1. InP(110) surface without adsorbates, reaction SiMe3(NMe2) → SiMe3* + NMe2* (dissociative adsorption), cell cross-section 1.47 nm² parallel to the surface: r2SCAN+rVV10 (remark: this method missed its lab check on barriers) transition-state energy relative to the adsorbed state 1.45 eV, apparent barrier referenced to separated reactants 0.28 eV, reverse activation energy 0.85 eV, overall barrier height, largest energy difference between any state and a later, higher one 1.45 eV
2. Re(0001) with 3.8 Br per nm² on its terrace, etch step *ReBr + *Br → ReBr2(g) (the Re is an adatom, and takes Br from the terrace), 1.05 nm² cell: rev-vdW-DF2//r2SCAN+rVV10 (remark: not checked against measurements; a higher saddle may lie on the way) activation energy Ea 0.40 eV, ETS − E_products(ads) 0.04 eV
3. Si(100)-(2×1), with one H on each dimer atom, reaction Si-H* + Ru(cymene)(chd) → Si-Ru(cymene)(chd·H)* (Ru(cymene)(chd) = (1,3-cyclohexadiene)(p-cymene)ruthenium), 1.18 nm² cell: HSE06-D3(BJ)//r2SCAN+rVV10 (remark: r2SCAN+rVV10 missed its lab check on barriers; a lower path may exist; crowded by its periodic images; the saddle covers only part of the step) ΔE‡ (from the adsorbed state) 1.62 eV
4. F-terminated α-cristobalite SiO2(101) (4.9 F nm⁻²), etch step (*O)2SiF2 + HF(g) → (*O)SiF3 + *OH (HF breaking the Si-O back bond; once the site has reacted with 1 HF), computational cell spanning 1.63 nm² in the surface plane: r2SCAN+rVV10 (remark: this method missed its lab check on barriers) intrinsic activation barrier (referenced to the adsorbed reactants) 1.07 eV, ΔE‡ measured from the separated reactants 0.80 eV, reverse activation energy 1.08 eV, ΔE‡_overall (maximum of Ej − Ei with state j after state i) 1.07 eV